First-principles data

β-Ga2O3 (C2/m) with Se on 5.56% of the O sites (3.2×10²¹ cm⁻³) (periodic array of neutral dopants, site beside 3 Ga (1 of them tetrahedral), at the undoped r2SCAN lattice, no spin-orbit coupling) was studied in r2SCAN meta-GGA (remark: not checked against measurements), where its doped-to-undoped conduction band velocity ratio at the filling level for one electron per dopant, corrected for supercell band folding equals 0.99, its spectral weight of the unfolded conduction band at the level corresponding to one electron per dopant equals 88 %, its relative Se weight in conduction-band states at the one-electron-per-dopant filling level equals 3.2 % and its host CB weight on the substitution site before doping (at E_F for one electron per dopant) equals 3.3 %.
SnO2 (P42/mnm) doped on the Sn site at an atomic ratio P/(P + Sn) = 2.08% (5.7×10²⁰ cm⁻³) (periodically doped with neutral impurities, r2SCAN cell parameters from before doping, excluding SOC) was studied in TASK on r2SCAN geometries (remark: not checked against measurements), where its band velocity at the Fermi surface normalized to the undoped band's (corrected for the dopant array's band folding) equals 1.01, its Bloch character of the unfolded band at the Fermi energy equals 97 %, its P band character at E_F equals 1.6 % and its projected weight of the undoped band on the atom to be replaced, at the Fermi surface equals 1.2 %.
Within r2SCAN meta-GGA, Ge-substituted cubic BN (F-43m) ([Ge] = 1.3×10²¹ cm⁻³, 1.56% of B sites) (periodically doped with neutral impurities, r2SCAN cell parameters from before doping, excluding SOC) (remark: not checked against measurements) is found to have a band velocity at the Fermi surface normalized to the undoped band's (corrected for the dopant array's band folding) of 0.99, a Bloch character of the unfolded band at the Fermi energy of 97 %, a Ge band character at E_F of 6.4 % and a projected weight of the undoped band on the atom to be replaced, at the Fermi surface of 0.9 %.
Within TASK on r2SCAN geometries, InGaZnO4 (R3m) with Se on 1.56% of the O sites (7.7×10²⁰ cm⁻³) (crystal with Ga and Zn in separate layers, periodic array of neutral dopants, site beside 1 Ga and 3 Zn, at the undoped r2SCAN lattice, site symmetry 3m, no spin-orbit coupling) (remark: not checked against measurements; another form is close in energy, and other methods may prefer it) is found to have a doped-to-undoped conduction band velocity ratio at the filling level for one electron per dopant, corrected for supercell band folding of 1.03, a spectral weight of the unfolded conduction band at the level corresponding to one electron per dopant of 97 %, a relative Se weight in conduction-band states at the one-electron-per-dopant filling level of 1.1 % and a host CB weight on the substitution site before doping (at E_F for one electron per dopant) of 0.7 %.
Within r2SCAN meta-GGA, Sn-substituted cubic BN (F-43m) ([Sn] = 5.3×10²¹ cm⁻³, 6.25% of B sites) (periodically doped with neutral impurities, r2SCAN cell parameters from before doping, excluding SOC) (remark: not checked against measurements) is found to have a band velocity at the Fermi surface normalized to the undoped band's (corrected for the dopant array's band folding) of 0.82, a Bloch character of the unfolded band at the Fermi energy of 71 %, a Sn band character at E_F of 18 % and a projected weight of the undoped band on the atom to be replaced, at the Fermi surface of 4.1 %.
Within LAK on r2SCAN geometries, substitutionally W-doped Zn2SnO4 (P4122) (12.5% of Zn sites, 3.1×10²¹ cm⁻³) (ordered neutral dopants, site CN = 6 (O neighbors), undoped-host lattice (r2SCAN), site sym. 2, w/o SOC) (remark: not checked against measurements) is found to have a band velocity at the Fermi surface normalized to the undoped band's (corrected for the dopant array's band folding) of 0.92, a Bloch character of the unfolded band at the Fermi energy of 96 %, a W band character at E_F of 2.3 % and a projected weight of the undoped band on the atom to be replaced, at the Fermi surface of 2.0 %.
Within LAK on r2SCAN geometries, F-doped GaN (P63mc, 1.39% of N sites substituted, 6.1×10²⁰ cm⁻³) (neutral-dopant supercell, cell held at the pristine r2SCAN lattice, mirror-only site symmetry, spin-orbit coupling omitted) (remark: not checked against measurements; another form is close in energy, and other methods may prefer it) is found to have a doped-to-undoped conduction band velocity ratio at the filling level for one electron per dopant, corrected for supercell band folding of 0.91, a spectral weight of the unfolded conduction band at the level corresponding to one electron per dopant of 89 %, a relative F weight in conduction-band states at the one-electron-per-dopant filling level of 0.5 % and a host CB weight on the substitution site before doping (at E_F for one electron per dopant) of 0.9 %.
CdTe (F-43m) with As replacing 1.56% of the Te atoms (2.3×10²⁰ cm⁻³) (without spin-orbit coupling, r2SCAN+rVV10 cell size and shape kept as before doping, periodically spaced neutral dopants) was studied in r2SCAN meta-GGA (remark: not checked against measurements), where its band velocity at the Fermi surface normalized to the undoped band's (corrected for the dopant array's band folding) equals 0.94, its Bloch character of the unfolded band at the Fermi energy equals 86 %, its As band character at E_F equals 5.4 % and its projected weight of the undoped band on the atom to be replaced, at the Fermi surface equals 1.3 %.
InSb (F-43m) with Be on 1.56% of the In sites (2.3×10²⁰ cm⁻³) (periodic array of neutral dopants, at the undoped r2SCAN+rVV10 lattice, no spin-orbit coupling) was studied in LAK on r2SCAN geometries (remark: not checked against measurements), where its band velocity at the Fermi surface normalized to the undoped band's (corrected for the dopant array's band folding) equals 0.99, its Bloch character of the unfolded band at the Fermi energy equals 99 %, its Be band character at E_F equals 0.2 % and its projected weight of the undoped band on the atom to be replaced, at the Fermi surface equals 0.3 %.
InAlP2 (P-4m2) with Ge on 3.12% of the Al sites (3.4×10²⁰ cm⁻³) (ordered alloy, periodic array of neutral dopants, at the undoped r2SCAN lattice, no spin-orbit coupling) was studied in TASK on r2SCAN geometries (remark: not checked against measurements), where its doped-to-undoped conduction band velocity ratio at the filling level for one electron per dopant, corrected for supercell band folding equals 1.04, its spectral weight of the unfolded conduction band at the level corresponding to one electron per dopant equals 99 %, its relative Ge weight in conduction-band states at the one-electron-per-dopant filling level equals 2.7 % and its host CB weight on the substitution site before doping (at E_F for one electron per dopant) equals 0.5 %.
Within TASK on r2SCAN geometries, ZnO:Hf (P63mc, [Hf] = 2.6×10²¹ cm⁻³, 6.25% of Zn sites) (periodically repeated neutral impurity with 3m point symmetry, at the pure host's r2SCAN lattice constants, SOC not included) (remark: not checked against measurements; another form is close in energy, and other methods may prefer it) is found to have a band velocity at the Fermi surface normalized to the undoped band's (corrected for the dopant array's band folding) of 0.91, a Bloch character of the unfolded band at the Fermi energy of 73 %, a Hf band character at E_F of 4.0 % and a projected weight of the undoped band on the atom to be replaced, at the Fermi surface of 2.6 %.
cubic SiC (3C, F-43m) with 3.12% of the carbon atoms replaced by selenium (1.5×10²¹ cm⁻³) (periodically doped with neutral impurities, r2SCAN cell parameters from before doping, excluding SOC) was studied in r2SCAN meta-GGA (remark: not checked against measurements; the mass is rough, as the band is strongly mixed), where its band velocity at the Fermi surface normalized to the undoped band's (corrected for the dopant array's band folding) equals 1.
Within HSE06 on r2SCAN geometries, MgZnO2, Pmc2₁ phase, with 6.25% of Mg replaced by In (1.3 × 10^21 cm^-3) (ordered alloy supercell, periodic charge-neutral doping, pristine r2SCAN lattice constants, SOC not included) (remark: not checked against measurements) is found to have a band velocity at the Fermi surface normalized to the undoped band's (corrected for the dopant array's band folding) of 0.96, a Bloch character of the unfolded band at the Fermi energy of 73 %, an In band character at E_F of 19 % and a projected weight of the undoped band on the atom to be replaced, at the Fermi surface of 0.6 %.
Within TASK on r2SCAN geometries, ZnTe (F-43m) with Ga replacing 3.12% of the Zn atoms (5.6×10²⁰ cm⁻³) (without spin-orbit coupling, r2SCAN+rVV10 cell size and shape kept as before doping, periodically spaced neutral dopants) (remark: not checked against measurements) is found to have a doped-to-undoped conduction band velocity ratio at the filling level for one electron per dopant, corrected for supercell band folding of 0.96, a spectral weight of the unfolded conduction band at the level corresponding to one electron per dopant of 87 %, a relative Ga weight in conduction-band states at the one-electron-per-dopant filling level of 1.0 % and a host CB weight on the substitution site before doping (at E_F for one electron per dopant) of 1.7 %.
Within TASK on r2SCAN geometries, 4H-SiC (P63mc) with S on 1.56% of the Si sites (7.6×10²⁰ cm⁻³) (periodic array of neutral dopants, site beside 4 C (hexagonal), at the undoped r2SCAN lattice, site symmetry m, no spin-orbit coupling) (remark: not checked against measurements; another form is close in energy, and other methods may prefer it) is found to have a doped-to-undoped conduction band velocity ratio at the filling level for one electron per dopant, corrected for supercell band folding of 0.99, a spectral weight of the unfolded conduction band at the level corresponding to one electron per dopant of 88 %, a relative S weight in conduction-band states at the one-electron-per-dopant filling level of 2.8 % and a host CB weight on the substitution site before doping (at E_F for one electron per dopant) of 1.1 %.